Simulation summary

Calculations on NaInTi(PO4)2(SO4) (space group Cc) with HSE yield a calculated smallest direct band-gap energy Eg,dir of 4.11 eV.

With r²SCAN, we obtain for CaPdGe (space group Pnma, orthorhombic) a net magnetic moment μ of 0.0 μ_B/atom.

With HSE06+D3, we obtain for KSbO3 (space group R-3) a ΔEf of -1.7 eV per atom.

With r²SCAN, we obtain for KMgAsO4 (space group Pna21) a volume per atom of 16 Å^3/atom.

Calculations on Mo2SbAs3O12 (space group Pm, monoclinic) (temperature: 900, bands: hse06, carriers: electrons, doping: 19) with phonons at Γ and the response to a field (r2SCAN) yield a static dielectric constant εs (AMSET input) of 12.1 and a ħω_po of 73 meV.

Calculations on Gd3ScO6 (space group Cmc21, orthorhombic) with HSE06, on the structure from r2SCAN, of the electrons alone, at long wavelengths yield a Δn of 0.046 and a n of 1.991.

With r2SCAN+rVV10, we obtain for BeZnGe2As4 (space group I-42m, tetragonal) a net magnetic moment μ of 0.0 μ_B/atom.

With HSE06 with spin-orbit coupling, we obtain for Bi2Ge3O9 (space group P63/m, hexagonal) an Eg,dir − Eg (HSE06+SOC) of 0.00 eV and a HSE06 energy gap without minus with spin-orbit interaction of 0.16 eV.